First-principles data

When gaseous Ir(EtCp)(C2H4)⁻ (doublet, anion of: (ethylcyclopentadienyl)(ethylene)iridium) is calculated with ωB97X-D3(BJ), the Hirshfeld charge on the Ir atom is -0.01 e, the Hirshfeld charge on the ethylcyclopentadienyl ligand is -0.52 e, the Hirshfeld charge on the ethylene ligand is -0.47 e, the Hirshfeld spin population on the Ir atom is 0.74, the Hirshfeld spin population on the ethylcyclopentadienyl ligand is 0.18 and the Hirshfeld spin population on the ethylene ligand is 0.07.
We ran ωB97X-D3(BJ) on gaseous IrH2F2 (name: difluorodihydridoiridium) and found that its Hirshfeld charge on the Ir atom is 0.45 e, its Hirshfeld charge on each H atom is 0.04 e, its Hirshfeld charge on each F atom is -0.27 e, its Hirshfeld spin population on the Ir atom is 0.77, its Hirshfeld spin population on each H atom is -0.01 and its Hirshfeld spin population on each F atom is 0.12.
When gaseous IrF3(OH)⁻ (triplet, anion of: trifluoro(hydroxo)iridium) is calculated with ωB97X-D3(BJ), the Hirshfeld charge on the Ir atom is 0.28 e, the least positive Hirshfeld charge on one F atom is -0.35 e, the most positive Hirshfeld charge on one F atom is -0.34 e, the Hirshfeld charge on the hydroxo ligand is -0.25 e, the Hirshfeld spin population on the Ir atom is 1.57 and the lowest Hirshfeld spin population on one F atom is 0.06.
We ran ωB97X-D3(BJ) on gaseous IrMe(CO)⁻ (doublet, anion of: carbonyl(methyl)iridium) and found that its Hirshfeld charge on the Ir atom is -0.24 e, its Hirshfeld charge on the methyl ligand is -0.41 e, its Hirshfeld charge on the carbonyl ligand is -0.36 e, its Hirshfeld spin population on the Ir atom is 1.06, its Hirshfeld spin population on the methyl ligand is 0.01 and its Hirshfeld spin population on the carbonyl ligand is -0.06.